Simulation summary

Hf4Ta2O13 (P-1) by DFT-HSE06 → net magnetization 0.00 μB/atom
Cu2F6Na (Imma) by DFT-r2SCAN → crystal density 3.40 g/cm3, formation energy ΔEcp relative to the most competing phases 35 meV per atom, cohesive energy of the solid 3.59 eV atom⁻¹, density of states at the Fermi energy 0.15 per eV per atom
LiO8V4 (I-4m2) by r2SCAN+U → volume 10.8 A^3/atom
Lu2YMg3 (P4/mmm) by DFT-r2SCAN → formation energy from the elements -0.07 eV atom⁻¹